{"formula": "wolframite-type GaTaO4", "sg": "P2/c", "case": "+1.2% biaxial strain in the (001) plane", "xc": "G0W0+BSE", "refractive index at 589 nm with excitons": 2.193}
{"formula": "CsAlSe2", "sg": "Ama2", "xc": "HSE06+BSE", "refractive index at 589 nm with excitons": 2.134}
{"formula": "SrTe", "sg": "P63/mmc", "case": "+2.4% uniaxial strain along [11-20], other dimensions held", "xc": "G0W0+BSE", "refractive index at 589 nm with excitons": 2.540, "experiment": "unstrained SrTe (Fm-3m): refractive index = 2.367 (at 656 nm)"}
{"formula": "cubic diamond (C)", "case": "-3% isotropic strain within the (110) plane", "xc": "HSE06+BSE", "refractive index at 589 nm with excitons": 2.486, "experiment": "unstrained C (diamond, Fd-3m): refractive index = 2.417 (white light)"}